Computed values

hafnon (HfSiO₄), substitutional aluminum on the silicon site neighboring an interstitial hydrogen atom, charge 0, atom: Al with 4 O at 1.70 to 1.80 Å, part of the defect / r2SCAN ΔSCF (remark: such values missed their lab check, which had only other elements) / ΔEB(Al 2p) relative to Al_Si (q = -1) 0.85 eV / initial-state component of the Al 2p XPS chemical shift, referenced to aluminum substituting for silicon in the -1 charge state 0.81 eV / final-state contribution to the Al 2p core-level shift relative to Al on the Si site in charge state -1 0.04 eV
amorphous Al₂O₃ with an amorphous ZrO₂ overlayer, Al atom (bonded to 5 O at 1.81 to 2.05 Å; 1.8 Å from the defect's centre; 1.7 Å into the amorphous Al2O3 from the interface) at an O vacancy (charge +1; spin moment 1 μB; 0.1 Å into the amorphous Al2O3 from the interface) in a stack / PBEsol ΔSCF on HSE06 geometries (remark: atoms' shifts narrowly missed their lab check; one small model of the interface; the mean of any spin-split line; atoms move off their sites; the defect has rebonded away from its first site; the frozen core made Al's shifts 12% off in test molecules) / Al 2p binding energy shift relative to the average inside the defect-free amorphous Al₂O₃ 0.43 eV
amorphous InGaZnO₄ with an amorphous Al₂O₃ overlayer, Al atom (bonded to 4 O at 1.74 to 1.85 Å; 3.2 Å from the defect's centre; 1.0 Å into the amorphous Al2O3 from the interface) at an O vacancy with added H (charge +3; 0.4 Å into the amorphous InGaZnO4 from the interface) in a stack / PBEsol ΔSCF on HSE06 geometries (remark: atoms' shifts narrowly missed their lab check; one small model of the interface; includes a wider rearrangement of the stack; an unsure alignment; atoms move off their sites; the passivant doesn't stay bonded at the defect; the frozen core made Al's shifts 12% off in test molecules) / Al 2p chemical shift relative to the same atom in the absence of the defect 1.47 eV / Al 2p initial-state shift referenced to the same atom without the defect 1.47 eV / Al 2p ΔBE, final-state part (with defect minus without, same atom) 0.00 eV
bixbyite Sc₂O₃, substitutional aluminum on the scandium site neighboring substitutional fluorine on the oxygen site, charge +1, on the Sc site with 6 O at 2.12 Å, atom: Al with 5 O at 1.85 to 1.94 Å and 1 F at 2.29 Å, part of the defect / r2SCAN ΔSCF (remark: such values missed their lab check, which had only other elements) / ΔEB(Al 2p) relative to Al_Sc (q = 0) 0.40 eV / initial-state component of the Al 2p XPS chemical shift, referenced to aluminum substituting for scandium in the 0 charge state 0.35 eV / final-state contribution to the Al 2p core-level shift relative to Al on the Sc site in charge state 0 0.05 eV
AlN, substitutional hafnium on the aluminum site neighboring a nitrogen self-interstitial, charge 0, atom: Al with 5 N at 1.90 to 1.93 Å, 1.9 Å from the defect / HSE06 ΔSCF on r2SCAN geometries (remark: such values missed their lab check, which had only other elements) / Al 2p core-level shift (CLS) referenced to the ideal bulk crystal -0.18 eV
amorphous SiO₂ with an amorphous Al₂O₃ overlayer, Al atom (bonded to 5 O at 1.77 to 2.09 Å; 4.6 Å from the defect's centre; 1.8 Å into the amorphous Al2O3 from the interface) at interstitial H (charge +1; 0.1 Å into the amorphous Al2O3 from the interface) in a stack / PBEsol ΔSCF on HSE06 geometries (remark: atoms' shifts narrowly missed their lab check; one small model of the interface; includes a wider rearrangement of the stack; the frozen core made Al's shifts 12% off in test molecules) / Al 2p chemical shift relative to the same atom in the absence of the defect 0.54 eV / Al 2p initial-state shift referenced to the same atom without the defect 0.61 eV / Al 2p ΔBE, final-state part (with defect minus without, same atom) -0.07 eV
alpha-Al₂O₃ (R3̄c, no. 167), interstitial iridium atom, charge +3, atom: Al with 6 O at 1.85 to 1.94 Å, 1 Ir at 2.26 Å and 1 Al at 2.29 Å, part of the defect / HSE06 ΔSCF on r2SCAN geometries (remark: such values missed their lab check, which had only other elements; metastable, as the same atoms form a lower defect) / Al 2p core-level shift (CLS) referenced to the ideal bulk crystal 1.59 eV
Al₂O₃ layer on the (0001) surface of GaN, Al atom (bonded to 5 O at 1.81 to 1.92 Å; 2.3 Å from the defect's centre; 4.4 Å into the amorphous Al2O3 from the interface at the Ga face (0001) of GaN) at interstitial H (charge +1; 5.3 Å into the amorphous Al2O3 from the interface at the N face (000-1) of GaN) in a stack / r2SCAN ΔSCF on HSE06 geometries (remark: atoms' shifts narrowly missed their lab check; one small model of the interface; the glass has partly ordered; includes a wider rearrangement of the stack; the frozen core made Al's shifts 12% off in test molecules) / Al 2p chemical shift relative to the same atom in the absence of the defect 0.15 eV
Al₂O₃ layer on the (110) surface of In₀.₅Ga₀.₅As, Al atom (bonded to 1 F at 1.79 Å, 3 O at 1.83 to 1.90 Å and 1 As at 2.51 Å; bonded to the added F; 1.6 Å into the amorphous Al2O3 from the interface) at an As dangling bond (backed by two Ga and one In) with added F (charge -2; 0.7 Å into the amorphous Al2O3 from the interface) in a stack / HSE06 ΔSCF (remark: atoms' shifts narrowly missed their lab check; one small model of the interface; the alloy is an ordered stand-in; the passivant doesn't stay bonded at the defect; the defect has rebonded away from its first site; the frozen core made Al's shifts 12% off in test molecules) / Al 2p binding energy shift relative to the average inside the defect-free amorphous Al₂O₃ -1.47 eV
zinc-blende ZnS, substitutional aluminum on the zinc site neighboring substitutional aluminum on the zinc site, charge 0, atom: Al with 4 S at 2.32 to 2.80 Å and 1 Al at 2.56 Å, part of the defect / HSE06 ΔSCF on r2SCAN geometries (remark: such values missed their lab check, which had only other elements) / ΔEB(Al 2p) relative to Al_Zn (q = +1) -1.53 eV
TaN(001)–amorphous Al₂O₃–TaN(001) junction, Al atom (bonded to 3 O at 1.74 to 2.04 Å and 1 N at 1.89 Å; 2.0 Å into the amorphous Al2O3 from the electrode's outer plane) in a stack / LAK ΔSCF on r2SCAN geometries (remark: atoms' shifts narrowly missed their lab check; one small model of the interface; the stack has a lower, rebuilt form; the shift's zero is unsure by a few tenths of an eV; the frozen core made Al's shifts 12% off in test molecules) / Al 2p binding energy shift relative to the average in amorphous Al₂O₃ at 3 to 5.5 Å from the metal -0.93 eV
Ti₃AlC(001)–amorphous HfO₂–Ti₃AlC(001) junction, Al atom (bonded to 1 O at 1.93 Å and 7 Ti at 2.74 to 3.10 Å; 3.1 Å from the defect's centre; in the electrode's outer plane) at a Ti vacancy (in the electrode's outer plane) in a stack / PBEsol ΔSCF on r2SCAN geometries (remark: atoms' shifts narrowly missed their lab check; one small model of the interface; the stack's own moments are left out; the frozen core made Al's shifts 12% off in test molecules) / Al 2p chemical shift relative to the same atom in the absence of the defect -0.16 eV / Al 2p initial-state shift referenced to the same atom without the defect -0.10 eV / Al 2p ΔBE, final-state part (with defect minus without, same atom) -0.06 eV
Al₂O₃-covered Ge(001), Al atom (bonded to 5 O at 1.77 to 2.07 Å; 3.6 Å from the defect's centre; 4.4 Å into the amorphous Al2O3 from the interface) at an O vacancy (charge 0; 3.5 Å into the amorphous Al2O3 from the interface) in a stack / HSE06 ΔSCF (remark: atoms' shifts narrowly missed their lab check; one small model of the interface; the frozen core made Al's shifts 12% off in test molecules) / Al 2p chemical shift relative to the same atom in the absence of the defect 0.14 eV